Calculated properties

formula  case  functional  remark  result
the reaction CH3C(CH2)CH3* → CH3C(CH2)CH2* + H* on Mo(111)  -  harmonic transition-state theory on rev-vdW-DF2  this method missed its lab check on barriers  decadic logarithm of the forward rate coefficient in s⁻¹ at 200 °C 11.8; decadic logarithm of the forward rate coefficient in s⁻¹ at 300 °C 12.0; decadic logarithm of the forward rate coefficient in s⁻¹ at 400 °C 12.1; log10 of the reverse rate constant in s⁻¹ at 300 °C, per site at unit coverages 7.4; common logarithm of the reaction probability per molecule striking the surface from the gas at 300 °C 0.0
Co(0001) (clean surface)  reaction HfCp(OMe)3 → Hf(OMe)3* + C5H5* (HfCp(OMe)3 = (cyclopentadienyl)trimethoxohafnium), in-plane cell area 0.84 nm²  rev-vdW-DF2//r²SCAN+rVV10  not checked against measurements  ΔE$_{rxn}$ (separated reactants → adsorbed products, surface annealed) -2.45 eV
low-cristobalite SiO$_2$(101) carrying 4.9 surface-bound Cl per nm²  reaction aniline → NHPh* + H* (by N-H scission, opening one of the surface's Si-O bonds), in-plane cell area 1.63 nm²  HSE06-D3(BJ)//r²SCAN+rVV10  r2SCAN+rVV10 missed its lab check on barriers  energy barrier with respect to the adsorbed state 1.77 eV; transition-state energy referenced to the reactants at infinite separation 1.30 eV
the reaction CH3C(CH3)O* → CH3CCH3* + O* on Al-terminated γ-TiAl(110)  -  rev-vdW-DF2  -  d(C–O) at the transition state for the bond being cleaved 2.10 angstrom; magnitude of the imaginary frequency at the transition state in the rigid-slab approximation 151 cm-1; q$_{ads}$(TS), net Bader charge -1.78 e; change in forward activation energy on including zero-point energy -0.08 eV